First-principles data

| formula | system | theory | remark | result |
|---|---|---|---|---|
| dehydrated a-SiO2 (1.4 free OH nm⁻², strained and exposed Si) | reaction O-H* + SiHCl3 → O-SiHCl2* + HCl, 1.45 nm² cell | r²SCAN+rVV10 | this method missed its lab check on barriers; a higher saddle may lie on the way; one patch of a glass that a learned potential made; the slab has a lower form | activation barrier (from the adsorbed state) 0.89 eV; transition-state energy (relative to the separated reactants) 0.32 eV |
| amorphous Al2O3 with 7.2 F per nm² | reaction MoF6 → MoF5* + F*, 1.11 nm² cell | r²SCAN+rVV10 | this method missed its lab check on barriers; a lower, reacted state exists; includes a rearrangement of the surface; one patch of a glass that a learned potential made; the slab has a lower form | activation barrier (from the adsorbed state) 0.15 eV |
| H-terminated Si(111) (one H per surface Si atom) | etch step (*Si)GeHF2 + HF(g) + H2O(g) → *SiH + GeHF3(g) + H2O(g) (HF breaking the last Ge-Si back bond, with H2O as the proton's relay), 1.15 nm² cell | rev-vdW-DF2//r²SCAN+rVV10 | r2SCAN+rVV10 missed its lab check on barriers | activation barrier (from the adsorbed state) 1.71 eV; transition-state energy (relative to the separated reactants) 0.84 eV; reverse barrier (from the adsorbed products) 1.16 eV |
| H-terminated Si(110) except at the reaction site | reaction GeH4(g) → GeH3* + H* (dissociative adsorption) at two bonded surface atoms (bare Ge and bare Ge), 1.25 nm² cell | r²SCAN+rVV10 | this method missed its lab check on barriers | activation barrier (from the adsorbed state) 0.76 eV; transition-state energy (relative to the separated reactants) 0.42 eV; reverse barrier 2.29 eV; overall barrier (largest rise from any state to a later one) 0.76 eV |
| β-Si3N4(0001) slab capped with 6.0 NH2/nm² and 6.0 NH/nm² | etch step (*N)2(*NH)SiBr + H2O(g) → (*N)2SiBr(OH)···*NH2 (H2O adding across the Si-N back bond (to *NH)), 1.50 nm² cell | HSE06-D3(BJ)//r²SCAN+rVV10 | r2SCAN+rVV10 missed its lab check on barriers; a lower path may exist | activation barrier (from the adsorbed state) 2.12 eV; transition-state energy (relative to the separated reactants) 1.64 eV |
| clean amorphous HfO2 surface | etch step *HfBr2 + HBr(g) → *HfBr2-Br + H (on 1 O) (HBr splitting its H-Br bond; once the site has reacted with 2 HBr), 1.19 nm² cell | RPBE//r²SCAN+rVV10 | not checked against measurements; a barrierless path may exist; a higher saddle may lie on the way; one patch of a glass that a learned potential made | activation barrier (from an intermediate) 1.36 eV; transition-state energy (relative to the separated reactants) 0.26 eV |